Computed values

dielectric-dependent r2SCAN hybrid on r2SCAN geometries run on Si in Fd-3m, #227, N substituting for Si at the Lomer dislocation, Burgers vector 1/2⟨110⟩, line along ⟨110⟩, glide plane (001), core structure: 5/7 ring, one defect per 15.4 Å of line (remark: the same calculation in r2SCAN missed its lab check; the crystal between the cell's cores is strongly sheared) finished: binding energy to the dislocation (positive = attractive) for a mid-gap Fermi level, charge state +1 at the core and 0 in the bulk = 2.29 eV